Task: estimate the r2SCAN+U+rVV10 result for Mn7S2Cl10 (P2/m).
Answer: energy of formation -1.50 eV/atom

Q: What does r2SCAN give for BaCoO3 (P2_12_12_1)?
A: The computed least direct gap is 1.07 eV.

Q: What does r2SCAN give for CuNi2O4 (Fd-3m)?
A: The largest atomic moment is 0.82 μB, the magnetisation is 0.17 T and the size of the spin polarisation at Fermi level is 100 %.

Task: estimate the r2SCAN result for Ta2NbAu (Ama2).
Answer: volume 17.7 Å³/atom

Task: estimate the r2SCAN result for GdAu2 (I4/mmm).
Answer: shear modulus 33.4 GPa and Young's modulus 90 GPa

Task: estimate the r2SCAN result for Na3NpO4 (Fmmm).
Answer: density 5.82 g/cm³, energy above competing phases -26 meV/atom and cohesive energy 4.91 eV/atom

Experiment gives MnS (Fm-3m) a Curie-Weiss temperature of -528 K (fcc Mn sublattice).
Task: estimate the r2SCAN+rVV10 fit to orders result for alpha-MnS (Fm-3m).
Answer: magnon bandwidth by the fit to orders 44 meV, Curie-Weiss temperature by the fit to orders -679 K and magnon speed by the fit to orders 19.2 km/s

Q: What does the Bethe-Salpeter equation (on r2SCAN's bands) give for Na3VO4 (Pmn2_1) (gap: HSE06)?
A: The binding energy of the lowest singlet exciton by the Bethe-Salpeter equation is 3.403 eV, the height of the first bright exciton above the lowest singlet is 360 meV, the total oscillator strength of the first bright exciton is 0.23 per nm³, the best-polarised oscillator strength of the first bright exciton is 0.7 per nm³ and the height of the lowest singlet exciton above the lowest triplet is 341.3 meV.

Task: estimate the HSE06+D3 result for KPd3O5 (Cm).
Answer: computed band gap 1.60 eV

Q: What does r2SCAN give for Mn2AlTe4 (I-4)?
A: The computed band gap is 0.00 eV.

Task: estimate the PBE result for Mg2Pt (I4/mcm).
Answer: density 6.87 g/cm³, energy above competing phases 37 meV/atom, cohesive energy 3.51 eV/atom and states at Fermi level 0.34 per eV per atom

Task: estimate the r2SCAN result for Ta2Mn3Ni (P4/mmm).
Answer: net moment 0.79 μB/atom

Q: What does G0W0@r2SCAN give for NaMg2PBr2 (P-3m1) (gap: G0W0, wavelength: 589, thickness: 500)?
A: The computed band gap by G0W0 to which the spectrum is moved is 4.04 eV.

Q: What does r2SCAN+rVV10 give for Cs4MnS4 (Immm)?
A: The net moment is 0.00 μB/atom.

Task: estimate the PBE result for Ti6BiSb (R-3).
Answer: shear modulus 31 GPa and Young's modulus 84 GPa

When KCN (Fm-3m) is measured, the density is 1520 kg/m³ (289 K).
Q: What does r2SCAN give for KCN (P4mm)?
A: The density is 1.82 g/cm³, the energy above competing phases is 167 meV/atom and the cohesive energy is 4.75 eV/atom.